RbK2TbV2O8 (P-3m1), (0001) surface by r²SCAN+rVV10 (remark: 4f levels left out) => ionization potential 6.26 eV
NaCu4S4 (P-3m1) by r2SCAN => energy of formation -0.48 eV per atom
ordered Ge0.125Si0.875O2 (Immm, No. 71) by derived from AMSET without the carriers' screening of phonons (r²SCAN's bands fitted to HSE06's, with spin-orbit coupling), and from the phonons' Boltzmann equation (r²SCAN) => peak figure of merit with electrons at 900 K for the lattice scaled from 300 K 0.0108
La3AlC3 (Pnma, No. 62) by r2SCAN => net moment 0.00 μB per atom